Calculated properties

Formula	Symmetry	Method	Result
keutschite (AgCu2AsS4)	-	r2SCAN+rVV10	mass per unit volume 4.74 g/cm³; decomposition energy (negative if stable) 26 meV per atom; cohesive energy of the solid 3.59 eV per atom
orthorhombic CuMnSbO4	Imma	r2SCAN+U	mass per unit volume 5.78 g/cm³; decomposition energy (negative if stable) 118 meV per atom; Fermi-level density of states 0.02 per eV per atom
quadruple perovskite NdCu3Fe4O12	-	r2SCAN+U	mass per unit volume 6.15 g/cm³; decomposition energy (negative if stable) 0 meV per atom
orthorhombic Lu2FeCoC2	Pmmm	r²SCAN	mass per unit volume 9.31 g/cm³; cohesive energy of the solid 5.90 eV per atom; Fermi-level density of states 0.388 per eV per atom
orthorhombic Cu2ZnNiO5	Pna21	r2SCAN+U	mass per unit volume 6.11 g/cm³; decomposition energy (negative if stable) 11 meV per atom
triclinic Cs5GeO3(NH)(NH2)	P1	r²SCAN	mass per unit volume 4.60 g/cm³; decomposition energy (negative if stable) 43 meV per atom; cohesive energy of the solid 3.31 eV per atom
monoclinic GdZrO4	P21/c	r²SCAN	mass per unit volume 7.06 g/cm³; decomposition energy (negative if stable) 180 meV per atom; cohesive energy of the solid 6.79 eV per atom
triclinic PtHfTeSe6	P1	r2SCAN+rVV10	mass per unit volume 6.76 g/cm³; decomposition energy (negative if stable) 30 meV per atom; cohesive energy of the solid 4.14 eV per atom